Simulation summary

| crystal | case | method | remark | E_onset (O K-edge, σ = 0.25 Mb) [eV] | O K-edge XAS centroid (528–548 eV) [eV] | position of the 1st of 3 absorption peaks at the O K edge [eV] | hν at the 2nd of 3 O K-edge absorption maxima [eV] | energy of the 3rd of 3 absorption maxima at the oxygen K edge [eV] |
|---|---|---|---|---|---|---|---|---|
| amorphous InGaZnO4 of low density (5.53 g/cm³) | O atom (neighbours Ga at 1.84 Å (which has 4 O), Ga at 1.87 Å (4 O), In at 2.18 Å (6 O)), defect-free, quenched sample 4, 1 eV broadening, energy scale calibrated to ZnO's measured peak | r²SCAN with half a core hole | such values missed their lab check; a learned potential made the glass | 532.64 | 539.01 | 534.3 | 537.0 | 545.5 |